Computed values

Zr2PdH2 [I4/mmm], (100) surface, 7.9 Å film by r2SCAN+D3(BJ)-ATM → work function Φ 3.9 eV
cesium rubidium silver antimonide CsRbAgSb [P21/m, monoclinic], neutral vacancy on the cesium sublattice (V_{Cs}), supercell of 32 atoms by HSE06 → calculated maximum gap around the Fermi energy 1.521 eV, calculated occupied-unoccupied gap 0.043 eV, net μ_spin per cell 1 μ_B, maximum spin magnetic moment on a single atom 0.119 μ_B
ruthenium phosphide RuP3 [P-1, triclinic] by HSE06 (remark: doubtful: it includes the strain energy of another functional's geometry) → formation energy -0.7 eV atom⁻¹
Ca2Rh4GaSn3 [C222], Pb substituting for Sn (4-fold site), 1 in 9 by PET-OMAD-S (machine-learned potential) → energy of substitution 1.1 eV
diniobium carbide [P-3m1, trigonal] by PET-OMat-S (machine-learned potential) → G_Hill 83.26 GPa, Hill-averaged Young's modulus 220.8 GPa, elastic constant C11 381.4 GPa, elastic constant C12 116.7 GPa, elastic constant C13 128.2 GPa, elastic constant C33 392.8 GPa
BaTeSe2 [C2/c], (001) surface, 7.2 Å film by PBEsol → ionization potential (IP) 4.6 eV
strontium nickel germanide Sr3Ni4Ge4 [I-43m, cubic] by PBEsol → DOS within ~0.4 eV of EF 0.608 states/eV per atom
Zr3Sn intermetallic [Pm-3m, cubic], (111) slab, 7.6 Å thick film by HSE06 → work function Φ 4.0 eV
calcium copper arsenide CaCuAs [P31m, trigonal], neutral vacancy on the arsenic sublattice (V_{As}) (next to 6 Ca and 3 Cu), 27-atom supercell, elemental reference states by r²SCAN → formation enthalpy 3.8 eV
tungsten aluminum oxide WAlO4 [C2/m, monoclinic], aluminum-site platinum (Pt_{Al}), 1 in every 8 substituted by LDA (remark: doubtful) → net μ_spin per cell 0.320 μ_B, maximum spin magnetic moment on a single atom 0.085 μ_B
CoPt3 [Pm-3m], Nb substituting for Co, 11.1% Nb by PBEsol+SOC → DOS within ~0.4 eV of EF 1.312 states/eV per atom, net μ_spin per cell 21.62 μ_B, maximum spin magnetic moment on a single atom 1.889 μ_B, largest orbital moment magnitude on any atom 0.071 μ_B
CaZrTi2O7 [C2], N substituting for O (site 3 of 4), 1 in 21 by HSE06 → cell parameter a 6.732 Å, unit-cell edge length b 9.124 Å, lattice parameter c 5.155 Å, average nearest-neighbor distance at the 2-coordinate dopant site 2.045 Å, volume change per atom 0.877 %
Au2SbTe [R-3m], (11-20) surface, 8.1 Å film by HSE06 (remark: doubtful) → DOS within ~0.2 eV of EF 0.396 states/eV per atom
lanthanum indium germanide La3InGe [Fmmm, orthorhombic], (110) slab, 8.7 Å thick film by r²SCAN → work function Φ 3.0 eV
Co2Pt2Ni7 [C2/m], (110) surface, 9.7 Å film by EAM (force field) → surface energy per unit area 2.5 J/m2
yttrium nickel fluoride Y2NiF8 [C2/m, monoclinic], (110) slab, 11.0 Å thick film by r²SCAN → ionization potential (IP) 5.6 eV